1. ordered In0.5Ga0.5Sn (#122), face: (0 0 1): a learned potential, on slabs that it relaxed and DFT didn't mean surface energy γ of the equilibrium morphology (slabs relaxed by ML force field, not by DFT) 0.55 J m-2, surface area share of the dominant form in the equilibrium morphology (slabs relaxed by ML potential, not DFT) 37 %, flatness of the Wulff polyhedron based on surface slabs relaxed only with a machine-learned force field 1, elongation of the equilibrium crystal shape from slabs relaxed with a machine-learned potential rather than DFT 1.06, Wulff particle sphericity Ψ (surface slabs relaxed by a machine-learning force field, not DFT) 0.96, A({001})/A_total in the Wulff construction (slabs relaxed by MLIP only, not DFT) 5 %
2. TiTaC2 (#166): r2SCAN shear modulus μ 223 GPa, modulus of elasticity 536 GPa
3. InGaN2 (Pmc21): r2SCAN magnetization M 0.00 Bohr magnetons per atom
4. Ir2AsP3 (P21): r2SCAN+rVV10 shear modulus μ 135 GPa, modulus of elasticity 332 GPa
5. LiGaAl2O2N2 (#26): HSE06 magnetization M 0.00 Bohr magnetons per atom
6. Na2HfTeO6 (P-31c): r2SCAN B0 82 GPa
7. Sc4In2O9 (#165): r2SCAN calculated electronic band gap 4.44 eV
8. TiW2Ga2B4 (#71), neutral gallium vacancy (VGa), Ga-rich growth conditions: r2SCAN formation energy 0.43 eV